## Hf2ZrSe2S4, atomically thin sheet
PET-OMAD-S (machine-learned potential) results
ΔE_mix vs. isostructural 2D Hf2ZrSe6 and 2D Hf2ZrS6: -1.805 meV/atom